Calculated properties

We ran GGA-PBE on Pb_As in palladium cadmium arsenide (Pd5CdAs) [#123] (1 in 4) (remark: doubtful) and found that its density of states within about 0.4 eV of the Fermi level is 0.427 states/eV per atom. We ran AM05 on Si_Ga in a sheet of GaTeCl (1 in 12) (remark: doubtful) and found that its ionization energy is 4.93 eV. We ran GGA-PBEsol on intermetallic Ta2WMo2 [#69] and found that its formation energy is -0.06 eV/atom. When the (100) surface plane of intermetallic VMoNi4 [#12] (4.2 Å film) is calculated with GGA-PBEsol, the density of states within about 0.2 eV of the Fermi level is 1.196 states/eV per atom.